First-principles data

formula	space group	system	method	result
imiterite (Ag2HgS2)	-	-	AMSET without the carriers' screening of phonons (r2SCAN's bands fitted to HSE06's, with spin-orbit coupling)	electron mobility at 600 K (AMSET) 64 cm²/(V s); maximum n-type power factor at 600 K (AMSET) 4.3 μW/(cm K²); AMSET-predicted Seebeck coefficient α at 600 K for 10¹⁹ cm⁻³ electron doping -200 μV/K; peak n-type ZT at 600 K with an assumed lattice thermal conductivity 0.21; electron mobility μe at 600 K along the second-highest-mobility axis (AMSET) 60 cm²/(V s); polar optical phonon scattering rate of electrons in the pure crystal at 600 K 127.5 per ps
rhenium ditelluride (ReTe2)	P-1	-	AMSET without the carriers' screening of phonons (r2SCAN's bands fitted to HSE06's, with spin-orbit coupling)	electron mobility at 600 K (AMSET) 22 cm²/(V s); maximum n-type power factor at 600 K (AMSET) 19.6 μW/(cm K²); AMSET-predicted Seebeck coefficient α at 600 K for 10¹⁹ cm⁻³ electron doping -485 μV/K; peak n-type ZT at 600 K with an assumed lattice thermal conductivity 0.88; electron mobility μe at 600 K along the second-highest-mobility axis (AMSET) 19 cm²/(V s); polar optical phonon scattering rate of electrons in the pure crystal at 600 K 42.5 per ps
ZnGaAsS	R3m	-	AMSET without the carriers' screening of phonons (r2SCAN's bands fitted to HSE06's, with spin-orbit coupling)	electron mobility at 600 K (AMSET) 227 cm²/(V s); maximum n-type power factor at 600 K (AMSET) 6.0 μW/(cm K²); AMSET-predicted Seebeck coefficient α at 600 K for 10¹⁹ cm⁻³ electron doping -158 μV/K; peak n-type ZT at 600 K with an assumed lattice thermal conductivity 0.29; electron mobility μe at 600 K along the second-highest-mobility axis (AMSET) 226 cm²/(V s); polar optical phonon scattering rate of electrons in the pure crystal at 600 K 45.6 per ps
Cd3Te2S	P3m1	-	AMSET without the carriers' screening of phonons (r2SCAN's bands fitted to HSE06's, with spin-orbit coupling)	electron mobility at 600 K (AMSET) 139 cm²/(V s); maximum n-type power factor at 600 K (AMSET) 3.6 μW/(cm K²); AMSET-predicted Seebeck coefficient α at 600 K for 10¹⁹ cm⁻³ electron doping -149 μV/K; peak n-type ZT at 600 K with an assumed lattice thermal conductivity 0.19; electron mobility μe at 600 K along the second-highest-mobility axis (AMSET) 135 cm²/(V s); polar optical phonon scattering rate of electrons in the pure crystal at 600 K 81.3 per ps
In2TeSe4	I4/m	-	AMSET without the carriers' screening of phonons (r2SCAN's bands fitted to HSE06's, with spin-orbit coupling)	electron mobility at 600 K (AMSET) 51 cm²/(V s); maximum n-type power factor at 600 K (AMSET) 11.3 μW/(cm K²); AMSET-predicted Seebeck coefficient α at 600 K for 10¹⁹ cm⁻³ electron doping -309 μV/K; peak n-type ZT at 600 K with an assumed lattice thermal conductivity 0.50; electron mobility μe at 600 K along the second-highest-mobility axis (AMSET) 52 cm²/(V s); polar optical phonon scattering rate of electrons in the pure crystal at 600 K 126.0 per ps
Bi2SeS2	Pnma	temperature: 600, bands: hse06, carriers: electrons, doping: 19	AMSET without the carriers' screening of phonons (r2SCAN's bands fitted to HSE06's, without spin-orbit coupling)	electron mobility at 600 K (AMSET) 25 cm²/(V s); electron mobility μe at 600 K along the second-highest-mobility axis (AMSET) 19 cm²/(V s); ratio of POP to total scattering rate for electrons in the pristine crystal at T = 600 K 97 %; polar optical phonon scattering rate of electrons in the pure crystal at 600 K 174.1 per ps; μn from AMSET at 600 K and 10¹⁹ electrons/cm³ 24 cm²/(V s); electrical conductivity σ calculated with AMSET for 10¹⁹ cm⁻³ electron doping at 600 K 39 S/cm
ScInTe3	R3m	temperature: 600, bands: hse06, carriers: electrons, doping: 19	AMSET without the carriers' screening of phonons (r2SCAN's bands fitted to HSE06's, with spin-orbit coupling)	electron mobility at 600 K (AMSET) 30 cm²/(V s); electron mobility μe at 600 K along the second-highest-mobility axis (AMSET) 32 cm²/(V s); ratio of POP to total scattering rate for electrons in the pristine crystal at T = 600 K 92 %; polar optical phonon scattering rate of electrons in the pure crystal at 600 K 109.7 per ps; μn from AMSET at 600 K and 10¹⁹ electrons/cm³ 27 cm²/(V s); electrical conductivity σ calculated with AMSET for 10¹⁹ cm⁻³ electron doping at 600 K 43 S/cm
LiGaSe2	Pna21	-	AMSET without the carriers' screening of phonons (r2SCAN's bands fitted to HSE06's, with spin-orbit coupling)	electron mobility at 600 K (AMSET) 44 cm²/(V s); maximum n-type power factor at 600 K (AMSET) 2.8 μW/(cm K²); AMSET-predicted Seebeck coefficient α at 600 K for 10¹⁹ cm⁻³ electron doping -223 μV/K; peak n-type ZT at 600 K with an assumed lattice thermal conductivity 0.15; electron mobility μe at 600 K along the second-highest-mobility axis (AMSET) 45 cm²/(V s); polar optical phonon scattering rate of electrons in the pure crystal at 600 K 115.8 per ps
MgCdSe2	Pna21	temperature: 600, bands: hse06, carriers: electrons, doping: 19	AMSET without the carriers' screening of phonons (r2SCAN's bands fitted to HSE06's, with spin-orbit coupling)	electron mobility at 600 K (AMSET) 70 cm²/(V s); electron mobility μe at 600 K along the second-highest-mobility axis (AMSET) 69 cm²/(V s); ratio of POP to total scattering rate for electrons in the pristine crystal at T = 600 K 96 %; polar optical phonon scattering rate of electrons in the pure crystal at 600 K 122.8 per ps; μn from AMSET at 600 K and 10¹⁹ electrons/cm³ 56 cm²/(V s); electrical conductivity σ calculated with AMSET for 10¹⁹ cm⁻³ electron doping at 600 K 90 S/cm
CaZn2As2	P-3m1	-	AMSET without the carriers' screening of phonons (r2SCAN's bands fitted to HSE06's, with spin-orbit coupling)	electron mobility at 600 K (AMSET) 85 cm²/(V s); maximum n-type power factor at 600 K (AMSET) 33.4 μW/(cm K²); AMSET-predicted Seebeck coefficient α at 600 K for 10¹⁹ cm⁻³ electron doping -344 μV/K; peak n-type ZT at 600 K with an assumed lattice thermal conductivity 0.94; electron mobility μe at 600 K along the second-highest-mobility axis (AMSET) 122 cm²/(V s); polar optical phonon scattering rate of electrons in the pure crystal at 600 K 78.6 per ps
4H-zinc sulfide	-	-	AMSET without the carriers' screening of phonons (r2SCAN's bands fitted to HSE06's, with spin-orbit coupling)	electron mobility at 600 K (AMSET) 83 cm²/(V s); maximum n-type power factor at 600 K (AMSET) 3.7 μW/(cm K²); AMSET-predicted Seebeck coefficient α at 600 K for 10¹⁹ cm⁻³ electron doping -188 μV/K; peak n-type ZT at 600 K with an assumed lattice thermal conductivity 0.19; electron mobility μe at 600 K along the second-highest-mobility axis (AMSET) 82 cm²/(V s); polar optical phonon scattering rate of electrons in the pure crystal at 600 K 94.3 per ps
Bi2OS2	C2/m	-	AMSET without the carriers' screening of phonons (r2SCAN's bands fitted to HSE06's, with spin-orbit coupling)	electron mobility at 600 K (AMSET) 11 cm²/(V s); maximum n-type power factor at 600 K (AMSET) 8.4 μW/(cm K²); AMSET-predicted Seebeck coefficient α at 600 K for 10¹⁹ cm⁻³ electron doping -385 μV/K; peak n-type ZT at 600 K with an assumed lattice thermal conductivity 0.35; electron mobility μe at 600 K along the second-highest-mobility axis (AMSET) 4 cm²/(V s); polar optical phonon scattering rate of electrons in the pure crystal at 600 K 281.7 per ps
MgSnAsP	Cc	temperature: 600, bands: hse06, carriers: electrons, doping: 19	AMSET without the carriers' screening of phonons (r2SCAN's bands fitted to HSE06's, with spin-orbit coupling)	electron mobility at 600 K (AMSET) 431 cm²/(V s); electron mobility μe at 600 K along the second-highest-mobility axis (AMSET) 390 cm²/(V s); ratio of POP to total scattering rate for electrons in the pristine crystal at T = 600 K 95 %; polar optical phonon scattering rate of electrons in the pure crystal at 600 K 24.3 per ps; μn from AMSET at 600 K and 10¹⁹ electrons/cm³ 214 cm²/(V s); electrical conductivity σ calculated with AMSET for 10¹⁹ cm⁻³ electron doping at 600 K 343 S/cm
MgHg2Te3	Cc	-	AMSET without the carriers' screening of phonons (r2SCAN's bands fitted to HSE06's, with spin-orbit coupling)	electron mobility at 600 K (AMSET) 230 cm²/(V s); maximum n-type power factor at 600 K (AMSET) 3.4 μW/(cm K²); AMSET-predicted Seebeck coefficient α at 600 K for 10¹⁹ cm⁻³ electron doping -110 μV/K; peak n-type ZT at 600 K with an assumed lattice thermal conductivity 0.17; electron mobility μe at 600 K along the second-highest-mobility axis (AMSET) 229 cm²/(V s); polar optical phonon scattering rate of electrons in the pure crystal at 600 K 76.4 per ps
strontium phosphide (Sr3P2)	I-42d	-	AMSET without the carriers' screening of phonons (r2SCAN's bands fitted to HSE06's, with spin-orbit coupling)	electron mobility at 600 K (AMSET) 15 cm²/(V s); maximum n-type power factor at 600 K (AMSET) 1.2 μW/(cm K²); AMSET-predicted Seebeck coefficient α at 600 K for 10¹⁹ cm⁻³ electron doping -235 μV/K; peak n-type ZT at 600 K with an assumed lattice thermal conductivity 0.07; electron mobility μe at 600 K along the second-highest-mobility axis (AMSET) 12 cm²/(V s); polar optical phonon scattering rate of electrons in the pure crystal at 600 K 210.6 per ps
Zn2GeSiN4	P21	-	AMSET without the carriers' screening of phonons (r2SCAN's bands fitted to HSE06's, with spin-orbit coupling)	electron mobility at 600 K (AMSET) 79 cm²/(V s); maximum n-type power factor at 600 K (AMSET) 3.5 μW/(cm K²); AMSET-predicted Seebeck coefficient α at 600 K for 10¹⁹ cm⁻³ electron doping -200 μV/K; peak n-type ZT at 600 K with an assumed lattice thermal conductivity 0.18; electron mobility μe at 600 K along the second-highest-mobility axis (AMSET) 80 cm²/(V s); polar optical phonon scattering rate of electrons in the pure crystal at 600 K 70.3 per ps
Na2MgSiO4	Pc	-	AMSET without the carriers' screening of phonons (r2SCAN's bands fitted to HSE06's, with spin-orbit coupling)	electron mobility at 600 K (AMSET) 11 cm²/(V s); maximum n-type power factor at 600 K (AMSET) 1.4 μW/(cm K²); AMSET-predicted Seebeck coefficient α at 600 K for 10¹⁹ cm⁻³ electron doping -263 μV/K; peak n-type ZT at 600 K with an assumed lattice thermal conductivity 0.08; electron mobility μe at 600 K along the second-highest-mobility axis (AMSET) 11 cm²/(V s); polar optical phonon scattering rate of electrons in the pure crystal at 600 K 320.1 per ps
Ag2MgSnS4	P-42m	-	AMSET without the carriers' screening of phonons (r2SCAN's bands fitted to HSE06's, with spin-orbit coupling)	electron mobility at 600 K (AMSET) 68 cm²/(V s); maximum n-type power factor at 600 K (AMSET) 6.5 μW/(cm K²); AMSET-predicted Seebeck coefficient α at 600 K for 10¹⁹ cm⁻³ electron doping -233 μV/K; peak n-type ZT at 600 K with an assumed lattice thermal conductivity 0.27; electron mobility μe at 600 K along the second-highest-mobility axis (AMSET) 71 cm²/(V s); polar optical phonon scattering rate of electrons in the pure crystal at 600 K 90.1 per ps
Ag2In2SiSe6	Cc	-	AMSET without the carriers' screening of phonons (r2SCAN's bands fitted to HSE06's, with spin-orbit coupling)	electron mobility at 600 K (AMSET) 79 cm²/(V s); maximum n-type power factor at 600 K (AMSET) 3.9 μW/(cm K²); AMSET-predicted Seebeck coefficient α at 600 K for 10¹⁹ cm⁻³ electron doping -186 μV/K; peak n-type ZT at 600 K with an assumed lattice thermal conductivity 0.20; electron mobility μe at 600 K along the second-highest-mobility axis (AMSET) 77 cm²/(V s); polar optical phonon scattering rate of electrons in the pure crystal at 600 K 108.9 per ps
Bi2TeS2	R-3m	temperature: 600, bands: hse06, carriers: electrons, doping: 19	AMSET without the carriers' screening of phonons (r2SCAN's bands fitted to HSE06's, with spin-orbit coupling)	electron mobility at 600 K (AMSET) 83 cm²/(V s); electron mobility μe at 600 K along the second-highest-mobility axis (AMSET) 120 cm²/(V s); ratio of POP to total scattering rate for electrons in the pristine crystal at T = 600 K 97 %; polar optical phonon scattering rate of electrons in the pure crystal at 600 K 102.7 per ps; μn from AMSET at 600 K and 10¹⁹ electrons/cm³ 68 cm²/(V s); electrical conductivity σ calculated with AMSET for 10¹⁹ cm⁻³ electron doping at 600 K 109 S/cm
chalcopyrite zinc silicon arsenide	-	-	AMSET without the carriers' screening of phonons (r2SCAN's bands fitted to HSE06's, with spin-orbit coupling)	electron mobility at 600 K (AMSET) 205 cm²/(V s); maximum n-type power factor at 600 K (AMSET) 67.4 μW/(cm K²); AMSET-predicted Seebeck coefficient α at 600 K for 10¹⁹ cm⁻³ electron doping -386 μV/K; peak n-type ZT at 600 K with an assumed lattice thermal conductivity 1.70; electron mobility μe at 600 K along the second-highest-mobility axis (AMSET) 210 cm²/(V s); polar optical phonon scattering rate of electrons in the pure crystal at 600 K 21.7 per ps
In3AsSe6	P-1	-	AMSET without the carriers' screening of phonons (r2SCAN's bands fitted to HSE06's, with spin-orbit coupling)	electron mobility at 600 K (AMSET) 34 cm²/(V s); maximum n-type power factor at 600 K (AMSET) 7.1 μW/(cm K²); AMSET-predicted Seebeck coefficient α at 600 K for 10¹⁹ cm⁻³ electron doping -293 μV/K; peak n-type ZT at 600 K with an assumed lattice thermal conductivity 0.32; electron mobility μe at 600 K along the second-highest-mobility axis (AMSET) 34 cm²/(V s); polar optical phonon scattering rate of electrons in the pure crystal at 600 K 145.5 per ps
stannite CuZn2GaSe4	-	-	AMSET without the carriers' screening of phonons (r2SCAN's bands fitted to HSE06's, with spin-orbit coupling)	electron mobility at 600 K (AMSET) 230 cm²/(V s); AMSET-predicted Seebeck coefficient α at 600 K for 10¹⁹ cm⁻³ electron doping -152 μV/K; electron mobility μe at 600 K along the second-highest-mobility axis (AMSET) 224 cm²/(V s); polar optical phonon scattering rate of electrons in the pure crystal at 600 K 49.0 per ps; ratio of POP to total scattering rate for electrons in the pristine crystal at T = 600 K 95 %; electrical conductivity σ calculated with AMSET for 10¹⁹ cm⁻³ electron doping at 600 K 250 S/cm
gamma-indium(III) selenide	-	-	AMSET without the carriers' screening of phonons (r2SCAN's bands fitted to HSE06's, with spin-orbit coupling)	electron mobility at 600 K (AMSET) 88 cm²/(V s); maximum n-type power factor at 600 K (AMSET) 4.1 μW/(cm K²); AMSET-predicted Seebeck coefficient α at 600 K for 10¹⁹ cm⁻³ electron doping -175 μV/K; peak n-type ZT at 600 K with an assumed lattice thermal conductivity 0.19; electron mobility μe at 600 K along the second-highest-mobility axis (AMSET) 93 cm²/(V s); polar optical phonon scattering rate of electrons in the pure crystal at 600 K 113.0 per ps
aluminum monoselenide (AlSe)	P63/mmc	temperature: 600, carriers: electrons, doping: 19	AMSET, without screening, in r2SCAN with spin-orbit coupling	electron mobility at 600 K (AMSET) 40 cm²/(V s); AMSET-predicted Seebeck coefficient α at 600 K for 10¹⁹ cm⁻³ electron doping -418 μV/K; maximum n-type power factor at 600 K (AMSET) 21.9 μW/(cm K²)
Cu2HgSiS4	Pmn21	-	AMSET without the carriers' screening of phonons (r2SCAN's bands fitted to HSE06's, with spin-orbit coupling)	electron mobility at 600 K (AMSET) 59 cm²/(V s); maximum n-type power factor at 600 K (AMSET) 4.1 μW/(cm K²); AMSET-predicted Seebeck coefficient α at 600 K for 10¹⁹ cm⁻³ electron doping -216 μV/K; peak n-type ZT at 600 K with an assumed lattice thermal conductivity 0.21; electron mobility μe at 600 K along the second-highest-mobility axis (AMSET) 61 cm²/(V s); polar optical phonon scattering rate of electrons in the pure crystal at 600 K 102.4 per ps
Y3GaS6	R3	-	AMSET without the carriers' screening of phonons (r2SCAN's bands fitted to HSE06's, with spin-orbit coupling)	electron mobility at 600 K (AMSET) 3 cm²/(V s); maximum n-type power factor at 600 K (AMSET) 5.9 μW/(cm K²); AMSET-predicted Seebeck coefficient α at 600 K for 10¹⁹ cm⁻³ electron doping -497 μV/K; peak n-type ZT at 600 K with an assumed lattice thermal conductivity 0.31; electron mobility μe at 600 K along the second-highest-mobility axis (AMSET) 3 cm²/(V s); polar optical phonon scattering rate of electrons in the pure crystal at 600 K 460.7 per ps
Mg2TeSe	R3m	-	AMSET without the carriers' screening of phonons (r2SCAN's bands fitted to HSE06's, with spin-orbit coupling)	electron mobility at 600 K (AMSET) 63 cm²/(V s); maximum n-type power factor at 600 K (AMSET) 3.3 μW/(cm K²); AMSET-predicted Seebeck coefficient α at 600 K for 10¹⁹ cm⁻³ electron doping -198 μV/K; peak n-type ZT at 600 K with an assumed lattice thermal conductivity 0.17; electron mobility μe at 600 K along the second-highest-mobility axis (AMSET) 63 cm²/(V s); polar optical phonon scattering rate of electrons in the pure crystal at 600 K 119.7 per ps
Zn2TeSe	R3m	-	AMSET without the carriers' screening of phonons (r2SCAN's bands fitted to HSE06's, with spin-orbit coupling)	electron mobility at 600 K (AMSET) 160 cm²/(V s); maximum n-type power factor at 600 K (AMSET) 4.8 μW/(cm K²); AMSET-predicted Seebeck coefficient α at 600 K for 10¹⁹ cm⁻³ electron doping -159 μV/K; peak n-type ZT at 600 K with an assumed lattice thermal conductivity 0.24; electron mobility μe at 600 K along the second-highest-mobility axis (AMSET) 164 cm²/(V s); polar optical phonon scattering rate of electrons in the pure crystal at 600 K 67.2 per ps
PSe2	P21	-	AMSET without the carriers' screening of phonons (r2SCAN's bands fitted to HSE06's, with spin-orbit coupling)	electron mobility at 600 K (AMSET) 21 cm²/(V s); maximum n-type power factor at 600 K (AMSET) 18.4 μW/(cm K²); AMSET-predicted Seebeck coefficient α at 600 K for 10¹⁹ cm⁻³ electron doping -441 μV/K; peak n-type ZT at 600 K with an assumed lattice thermal conductivity 0.70; electron mobility μe at 600 K along the second-highest-mobility axis (AMSET) 7 cm²/(V s); polar optical phonon scattering rate of electrons in the pure crystal at 600 K 95.6 per ps
sphalerite-type cadmium selenide	-	-	AMSET without the carriers' screening of phonons (r2SCAN's bands fitted to HSE06's, with spin-orbit coupling)	electron mobility at 600 K (AMSET) 170 cm²/(V s); maximum n-type power factor at 600 K (AMSET) 3.9 μW/(cm K²); AMSET-predicted Seebeck coefficient α at 600 K for 10¹⁹ cm⁻³ electron doping -139 μV/K; peak n-type ZT at 600 K with an assumed lattice thermal conductivity 0.19; electron mobility μe at 600 K along the second-highest-mobility axis (AMSET) 170 cm²/(V s); polar optical phonon scattering rate of electrons in the pure crystal at 600 K 77.8 per ps
Zn3BeS4	R3m	temperature: 600, carriers: electrons, doping: 19	AMSET, without screening, in r2SCAN with spin-orbit coupling	electron mobility at 600 K (AMSET) 62 cm²/(V s); AMSET-predicted Seebeck coefficient α at 600 K for 10¹⁹ cm⁻³ electron doping -243 μV/K; maximum n-type power factor at 600 K (AMSET) 11.0 μW/(cm K²)